We ran PBEsol + Landauer transport on Ni solute at the fcc Rh Σ3 (112)[1-10] STGB (on Rh sites, solute coverage 2.83 atoms/nm²) (remark: the same calculation in r2SCAN missed its lab check on pure metals' clean boundaries; the functionals differ widely on the added resistance; what a magnetic solute adds depends strongly on the functional; the functionals differ on the solute's moment; may not be converged; its magnetic state is unsure) and found that its specific resistance of one spin channel alone (spin up) is 0.822 fΩ m² and its specific resistance of one spin channel alone (spin down) is 0.822 fΩ m². We ran LDA + Landauer transport on the Σ19 (331) twin boundary in B20 CoSi (remark: the same calculation in r2SCAN missed its lab check on pure metals' clean boundaries; sensitive to the cell, as the crystal has few channels; its magnetic state is unsure) and found that its specific resistance of one spin channel alone (spin up) is 48.7 fΩ m² and its specific resistance of one spin channel alone (spin down) is 48.7 fΩ m². When Mn replacing Co at the Σ = 3 (112)[1-10] symmetrical tilt grain boundary in C1 (fluorite) CoSi2 (solute coverage of 2.89 nm⁻²) is calculated with LDA + Landauer transport (remark: the same calculation in r2SCAN missed its lab check on pure metals' clean boundaries; the solute changed the boundary's structure; what a magnetic solute adds depends strongly on the functional; may not be converged), the specific resistance of one spin channel alone (spin up) is 4.08 fΩ m² and the specific resistance of one spin channel alone (spin down) is 4.56 fΩ m². When the Σ9(221)[1-10] STGB in CsCl-type RuAl with Co substituted for Al (solute coverage of 1.25 nm⁻²) is calculated with r²SCAN + Landauer transport (remark: this method missed its lab check on pure metals' clean boundaries; what a magnetic solute adds depends strongly on the functional; the functionals differ on the solute's moment; may not be converged), the specific resistance of one spin channel alone (spin up) is 1.86 fΩ m² and the specific resistance of one spin channel alone (spin down) is 2.14 fΩ m². When Co solute at the fcc Cu Σ3 (112)[1-10] STGB (on Cu sites, solute coverage 6.39 atoms/nm²) is calculated with PBEsol + Landauer transport (remark: the same calculation in r2SCAN missed its lab check on pure metals' clean boundaries; the solute hardly binds there; the solute's site lies off the boundary plane; the functionals differ widely on the added resistance; what a magnetic solute adds depends strongly on the functional; may not be converged), the specific resistance of one spin channel alone (spin up) is 0.268 fΩ m² and the specific resistance of one spin channel alone (spin down) is 1.33 fΩ m². We ran r²SCAN + Landauer transport on manganese impurity at the Σ5 (310)[001] symmetric tilt boundary in fcc iridium (on Ir sites, solute coverage 1.07 atoms/nm²) (remark: this method missed its lab check on pure metals' clean boundaries; what a magnetic solute adds depends strongly on the functional; may not be converged) and found that its specific resistance of one spin channel alone (spin up) is 1.59 fΩ m² and its specific resistance of one spin channel alone (spin down) is 1.57 fΩ m².